Simulation summary

Task: estimate the r²SCAN result for a neutral V vacancy in KAg2VO4 (space group I-42m) (32-atom cell).
Answer: average outward relaxation of the first-neighbor shell around the defect 0.316 Å and largest displacement of a host atom 0.318 Å

Task: estimate the PBEsol result for Sn_Te^{×} (site 4 of 4) in hexagonal SnZr3Te8 (space group P63mc, No. 186) (24 atoms/cell).
Answer: average outward relaxation of the first-neighbor shell around the defect -0.124 Å and largest displacement of a host atom 0.894 Å